Computed values

formula & space group & system & functional & remark & surface energy [J/m2] & experiment \\
\hline
La3Rh2PtSn3(10-10) surface & P-62m & film 19.4 angstroms in thickness & SevenNet-0 (machine-learned potential) & - & 0.80 & - \\
SrAuAs & P-6m2 & (11-20) surface, 8.9 Å film & WC & doubtful: it includes the strain energy of another functional's geometry & 0.98 & - \\
Ta4Pt(100) surface & I4/m & film 3.5 angstroms in thickness & TM & doubtful: it includes the strain energy of another functional's geometry & 2.82 & - \\
AgCu9 & C2/m & (100) surface, 16.2 Å film & PBEsol & - & 1.89 & - \\
TaNbN(010) surface & P21/m & film 7.7 angstroms in thickness & PBEsol & - & 3.00 & - \\
Ti3Ga(100) surface & Pmmn & film 9.2 angstroms in thickness & CHGNet 0.3.0 (machine-learned potential) & - & 1.08 & - \\
In2GaSb3(010) surface & Imm2 & film 20.3 angstroms in thickness & r2SCAN & - & 0.48 & - \\
Sc2BiS(11-20) surface & R-3m & film 3.8 angstroms in thickness & PBEsol & - & 0.85 & - \\
Nb6Ni7 μ phase(10-11) surface & - & film 8.2 angstroms in thickness & SevenNet-0 (machine-learned potential) & - & 2.19 & - \\
LaScGa2(110) surface & Fm-3m & film 12.5 angstroms in thickness & LDA & doubtful: it includes the strain energy of another functional's geometry & 1.17 & - \\
stishovite (SiO2) & P42/mnm & (101) surface, 9.0 Å film & PBEsol & - & 2.18 & SiO2 (phase not stated): mean surface energy 0.287 J/m² (surface free energy in vacuo) \\
FeCr2S4(010) surface & C2/m & film 6.2 angstroms in thickness & PBEsol & doubtful & 1.02 & - \\
Ga5Ge(010) surface & Cmmm & film 11.9 angstroms in thickness & SevenNet-0 (machine-learned potential) & - & 0.31 & - \\
Cd6S2Se3Te(10-10) surface & P31m & film 6.4 angstroms in thickness & r2SCAN & - & 0.38 & - \\
RhCu3Ga3(0001) surface & P63/m & film 4.1 angstroms in thickness & HSE06 & doubtful: it includes the strain energy of another functional's geometry & 1.10 & - \\
ZrTiN2(001) surface & I41/amd & film 10.9 angstroms in thickness & HSE06 & doubtful: it includes the strain energy of another functional's geometry & 1.46 & - \\